rev-vdW-DF2 predicts that HBr adsorbed on bare Rh(111) (coverage 1.01 per nm², intact) (remark: at best metastable, as a reacted form is lower in r2SCAN+rVV10) has a d<sub>min</sub>(Br_ads-Rh_surf) of 2.60 Å.
r2SCAN on r2SCAN+rVV10 geometries predicts that an O atom (bonded to C and Si, and to Ti of the surface) of intact adsorbed SiMe3(OEt) on TiN(100) (clean surface) (θ = 0.86 nm⁻²) (remark: the hole is probably overscreened in this small cell) has a QTAIM charge of O in the presence of the core hole, including the hole's charge of -0.83 e and a number of electrons gained by the adsorbate on core-hole formation from Bader analysis, which overestimates the charge transfer of 0.43.
r2SCAN with spin–orbit coupling + Boltzmann transport with a constant mean free path gives MgZn2-type ScRe<sub>2</sub> (structure optimized with r2SCAN) (remark: not checked against measurements) a three-axis average of the transverse orbital MR at a field-mean free path product of 100 T nm of 1.3 %, a three-axis average of the transverse orbital MR at a field-mean free path product of 1000 T nm of 37 %, a longitudinal orbital magnetoresistance Δρ/ρ at Bℓ = 100 T nm, averaged over three axes of 0.34 % and a longitudinal orbital magnetoresistance Δρ/ρ at Bℓ = 1000 T nm, averaged over three axes of 8.0 %.
r2SCAN+rVV10 predicts that the etch step *ZrF4 + HCl(g) → *ZrF4-Cl + H (on 1 O) (HCl splitting its H-Cl bond) on fluorinated monoclinic ZrO2(-111), with 18.0 F per nm² (at a site with one Zr that starts bonded to O at 1.97, O at 1.99, O at 2.24, F at 2.02, F at 2.07, F at 2.16 and F at 2.36 Å, 1.33 nm² cell) (remark: the product is barely a minimum; the surface is metastable, as it has a lower form) has a length of the newly formed Zr–Cl bond in the product of 2.50 Å.
ωB97M-V//r2SCAN+rVV10 predicts that HBr on the bare surface of amorphous InGaZnO<sub>4</sub> (coverage 0.86 per nm², reacted: split into Br (on Zn) and H (on O), 1 Br-H bond opened) (remark: not checked against measurements; one small patch, and a learned potential made the glass) has a ΔE<sub>ads</sub>, reactive, from the gas phase (exothermic < 0) of -2.86 eV.
optB86b-vdW on r2SCAN geometries predicts that dissolved Nb in TiSi2 (Fddd) (rich limits set by the pure elements or spontaneous vacancies, ignoring other compounds) (remark: not checked against measurements; a lower, disordered structure isn't counted; this route is in doubt) has an equilibrium interstitial diffusion activation energy Q in the Ti-rich limit, measured from its lowest-energy site of 4.14 eV and an equilibrium interstitial diffusion activation energy Q in the Si-rich limit, measured from its lowest-energy site of 5.79 eV.
r2SCAN with HSE06 band edges predicts that hafnium-site antimony (Sb<sub>Hf</sub>) in hafnon (hafnium silicate) (optimal growth conditions for doping, Sb at -2.29 eV and Hf at -9.45 eV on a chemical-potential scale where the pure elements are 0) (remark: not checked against measurements) has a defect formation energy at the valence band maximum (q = +1) of -1.16 eV, a defect formation energy at the valence band maximum (q = -1) of 5.24 eV and a formation energy for E<sub>F</sub> in the middle of the band gap of 1.62 eV.
r2SCAN meta-GGA gives a Si dangling bond (backed by two Si and one Ge) with added H near the interface of HfO2/SiO2 on Si0.5Ge0.5(001) strained to Si (0.6 Å into the Si0.5Ge0.5 from interface 4, the lower (001) face of Si0.5Ge0.5 against SiO2) (remark: one site in one model; this method missed its lab check) a Si–H separation at charge state 0 of 1.476 Å, a harmonic ν(Si-H) at charge state 0 of 2280 cm^-1, an anharmonic Si-H stretch vibration wavenumber, q = 0 of 2222 cm^-1, a harmonic Si-D stretch wavenumber at charge state 0 of 1640 cm^-1 and a Si-D stretch frequency including anharmonicity, defect charge 0 of 1610 cm^-1.